Computed values

layered hexagonal (held flat) GaN with Lu on 33.3% of the cation sites, clamped to the wurtzite phase's (0001) plane at 0% biaxial strain, one quasi-random Ga32Lu16N48 cell
functional: LDA
remark: not checked against measurements
energy relative to the wurtzite film: 338.2 meV per formula unit

layered hexagonal (held flat) GaN with In on 8.33% of the cation sites, clamped to the wurtzite phase's (0001) plane at -3% biaxial strain, one quasi-random Ga44In4N48 cell
functional: LDA
remark: not checked against measurements
energy relative to the wurtzite film: 686.4 meV per formula unit

(Zn, Si) co-doped layered hexagonal AlN with 16.7% Zn and 16.7% Si on the cation sites, layers held flat, epitaxially strained to the (0001) plane of the wurtzite phase at -3% biaxial strain, single Al32Zn8Si8N48 SQS
functional: r2SCAN+rVV10
remark: not checked against measurements
energy relative to the wurtzite film: 688.6 meV per formula unit

layered hexagonal (held flat) AlN with Mg on 16.7% of the cation sites and Ti on 16.7% of the cation sites, clamped to the wurtzite phase's (0001) plane at -2% biaxial strain, one quasi-random Al32Mg8Ti8N48 cell
functional: PBEsol
remark: not checked against measurements
energy relative to the wurtzite film: 372.0 meV per formula unit

Y-doped layered hexagonal AlN (8.33% of cation sites, layers held flat), epitaxially strained to the (0001) plane of the wurtzite phase at -2% biaxial strain, single Al44Y4N48 SQS
functional: LDA
remark: not checked against measurements
energy relative to the wurtzite film: 540.9 meV per formula unit

layered hexagonal (held flat) AlN with Ca on 16.7% of the cation sites and Hf on 16.7% of the cation sites, clamped to the wurtzite phase's (0001) plane at +1% biaxial strain, one quasi-random Al32Ca8Hf8N48 cell
functional: HSE06 on r2SCAN+rVV10 geometries
remark: not checked against measurements
energy relative to the wurtzite film: 257.6 meV per formula unit

layered hexagonal (held flat) AlN with Ca on 8.33% of the cation sites and Ti on 8.33% of the cation sites, clamped to the wurtzite phase's (0001) plane at 0% biaxial strain, one quasi-random Al40Ca4Ti4N48 cell
functional: PBEsol
remark: not checked against measurements
energy relative to the wurtzite film: 322.0 meV per formula unit

(Mg, Zr) co-doped layered hexagonal AlN with 16.7% Mg and 16.7% Zr on the cation sites, layers held flat, epitaxially strained to the (0001) plane of the wurtzite phase at +2% biaxial strain, single Al32Mg8Zr8N48 SQS
functional: HSE06 on r2SCAN+rVV10 geometries
remark: not checked against measurements
energy relative to the wurtzite film: 136.0 meV per formula unit

planar-constrained hexagonal h-Al0.75Sc0.25N doped with Hf on 6.25% of cation sites and charge-balanced by 2.08% cation vacancies, epitaxially strained to the (0001) plane of the wurtzite phase at -3% biaxial strain, single Al32Sc12Hf3N48 SQS
functional: r2SCAN+rVV10
remark: not checked against measurements
energy relative to the wurtzite film: 388.5 meV per formula unit

planar-constrained hexagonal h-Al0.75Sc0.25N doped with Zr on 6.25% of cation sites and charge-balanced by 2.08% cation vacancies, epitaxially strained to the (0001) plane of the wurtzite phase at +2% biaxial strain, single Al32Sc12Zr3N48 SQS
functional: r²SCAN
remark: not checked against measurements
energy relative to the wurtzite film: 111.6 meV per formula unit

layered hexagonal (held flat) AlN with Hf on 6.25% of the cation sites and compensating vacancies on 2.08% of the cation sites, clamped to the wurtzite phase's (0001) plane at -1% biaxial strain, one quasi-random Al44Hf3N48 cell
functional: r2SCAN+rVV10
remark: not checked against measurements
energy relative to the wurtzite film: 424.0 meV per formula unit

(Ca, Zr) co-doped layered hexagonal AlN with 16.7% Ca and 16.7% Zr on the cation sites, layers held flat, epitaxially strained to the (0001) plane of the wurtzite phase at 0% biaxial strain, single Al32Ca8Zr8N48 SQS
functional: r2SCAN+rVV10
remark: not checked against measurements
energy relative to the wurtzite film: 307.5 meV per formula unit